Calculated properties

reaction Ru(EtCp)* + H* → Ru* + EtCpH* on Ru(10-15), EtCpH: 1-ethylcyclopentadiene by r2SCAN+rVV10//rev-vdW-DF2 (remark: this method puts whole depositions too far uphill) → ΔE$_{r}$ (each adsorbed species calculated separately) 0.91 eV
otherwise H-covered Si(001)-2×1, reaction GaCl3(g) → GaCl2* + Cl* (dissociative adsorption) at neighbouring atoms of two dimers in one row (bare Si and bare Si), 2.36 nm² cell by ωB97M-V//r2SCAN+rVV10 (remark: not checked against measurements) → overall reaction energy, from the separated reactants to the product -3.35 eV
SiOCH model surface of methylated a-SiO$_{2}$ (2.8 Si-CH$_{3}$/nm², 1.4 OH/nm²), reaction [C4H10O3P]* + Ru(tmm)(CO)3 → [C4H10O3P]Ru(tmm)(CO)2* + CO (Ru(tmm)(CO)3 = tricarbonyl(trimethylenemethane)ruthenium) at a full inhibitor layer of butylphosphonic acid (bound by BuPO3H2 + OH* → PC4H10O3* + H2O; 0.7 per nm²), 1.45 nm² supercell by rev-vdW-DF2//r2SCAN+rVV10 (remark: not checked against measurements; one patch of a glass that a learned potential made; the slab may have a lower form) → ΔE$_{rxn}$ (separated reactants → adsorbed products) 1.08 eV, reaction energy from the separated reactants to the separated products 1.14 eV
otherwise H-covered Si(110), reaction CH3* + H* → CH4(g) (recombinative desorption) at two top atoms that surface each other across a trough (Ge-CH3 and Ge-H), 1.25 nm² cell by r2SCAN+rVV10 (remark: not checked against measurements; a state with two lone dangling bonds may have a lower, spin-polarized form) → E$_{rxn}$ to fully separated products 1.29 eV, ΔE$_{rxn}$ (adsorbed products, before desorption) 1.19 eV, product desorption energy 0.10 eV
bare TiN(100), reaction Ru(chd)(CO)3 → RuC9H8O3* (in which its C bonds to the surface's N; Ru(chd)(CO)3 = tricarbonyl(1,3-cyclohexadiene)ruthenium), 1.16 nm² cell by RPBE//r2SCAN+rVV10 (remark: not checked against measurements) → ΔE$_{rxn}$ (separated reactants → adsorbed products) 0.97 eV
the reaction CoH(tmeda)Cl* + H* → Co(tmeda)Cl* + H2* on Al/Co-terminated CoAl(110), tmeda: tetramethylethylenediamine by r2SCAN+rVV10//rev-vdW-DF2 (remark: this method puts whole depositions too far uphill; the energy of spin polarization is rev-vdW-DF2's; the program warned about an electronic state; the slab's lower magnetic state isn't used) → ΔE$_{r}$ (each adsorbed species calculated separately) 1.61 eV
CH$_{3}$CHC(O)CHCCC* + O* → CH$_{2}$CHC(O)CHCCC* + OH* step on the (211) surface of Ir by r2SCAN+rVV10//rev-vdW-DF2 (remark: not checked against measurements) → ΔE$_{r}$ (each adsorbed species calculated separately) -0.37 eV
surface reaction CH$_{3}$CHCH$_{2}$_ads → CH$_{3}$CHCH_ads + H_ads on HfN(100), Hf/N termination by r2SCAN+rVV10//rev-vdW-DF2 (remark: not checked against measurements; the program warned about an electronic state) → ΔE$_{r}$ (each adsorbed species calculated separately) 0.18 eV
elementary step *AlO → *Al + *O on W(110) by rev-vdW-DF2 (remark: this method puts whole depositions too far uphill) → ΔE$_{r}$ (each adsorbed species calculated separately) -0.41 eV
H-precovered AlN(0001), reaction site excepted, reaction H2(g) + Cl* → H* + HCl(g) (exchange with a surface group; the molecule's H atom bonds to the surface group's Cl atom, and the rest of the molecule stays on the surface) at a surface Al atom, H on 3 of every 4 surface atoms, including a neighbouring Al, 1.00 nm² slab cell by ωB97M-V//r2SCAN+rVV10 (remark: not checked against measurements) → reaction energy from separated reactants to separated products 1.60 eV
the reaction Al(CH3)2Cl* + Ti(CH3)Cl3* → Al(CH3)2Cl2* + Ti(CH3)Cl2* on Al-terminated γ-TiAl(110) by RPBE//rev-vdW-DF2 (remark: this method puts whole depositions too far uphill; may include the slab's own magnetism) → ΔE$_{r}$ (each adsorbed species calculated separately) 0.13 eV
bare RuAl(110), etch step HBr(g) → Br (on 2 Ru) + H (on 2 Ru) (HBr breaking its H-Br bond), 1.00 nm² cell by r2SCAN+rVV10 (remark: not checked against measurements; a state may be no true minimum; its electronic state is in doubt; r2SCAN+rVV10's magnetism here may be an artefact) → reaction energy ΔE$_{r}$ from the isolated reactants to the product -2.66 eV